orthorhombic CsCoPdF5 (space group Imma) by r²SCAN+U -> computed Eg 1.08 eV
Na3As (space group P63/mmc) by HSE -> computed Eg 0.74 eV
cubic ScPt2Sn (space group Fm-3m) by r²SCAN -> theoretical density 12.98 g cm⁻³, energy of cohesion 5.59 eV/atom, density of states at the Fermi energy 0.47 per eV per atom
cubic AmB6 (space group Pm-3m) by GGA-PBE -> net spin moment 0.00 Bohr magnetons per atom
tetragonal CaCuSeF (space group P4/nmm) by r²SCAN -> net spin moment 0.00 Bohr magnetons per atom
monoclinic Na2NiMnF6 (space group P2_1/c) by GGA-PBE -> theoretical density 3.65 g cm⁻³, energy above the lowest-energy combination of other phases 43 meV per atom, energy of cohesion 4.12 eV/atom
β-RbCuC2 by r²SCAN -> theoretical density 2.89 g cm⁻³, energy above the lowest-energy combination of other phases 271 meV per atom, energy of cohesion 4.73 eV/atom
monoclinic MnRuO4 (space group P2_1/c) by r²SCAN+U -> theoretical density 6.12 g cm⁻³, energy above the lowest-energy combination of other phases -6 meV per atom
monoclinic BaCo2(PO4)2·H2O (space group C2) by r²SCAN+U -> current spin polarization P (maximized over direction) 0.0 %, maximum altermagnetic spin splitting 0.00 eV, average altermagnetic (AM) splitting of opposite-spin bands 0.000 eV, stabilization energy of the best altermagnetic state over the best non-altermagnetic state -0.5 meV per magnetic atom
NaReO4 (space group Cmcm) by DD-r²SCANH with spin-orbit coupling -> computed Eg 8.12 eV
ruarsite (RuAsS) (space group P2_1/c) by HSE -> computed Eg 1.74 eV; vs experiment: optical gap = 1.2 eV (arsenopyrite type, 298 K, approximate, diffuse reflectance)
RbKSiF6 (space group P4/nmm) by r²SCAN -> net spin moment 0.00 Bohr magnetons per atom